DFT results

Calculations on Zr2Pd4HgAu (space group Cmmm) with LDA (VWN) (remark: doubtful: it includes the strain energy of another functional's geometry) yield an energy of mixing from ZrPd2Au and ZrPd2Hg in the I4/mmm structure of -3.052 meV/atom.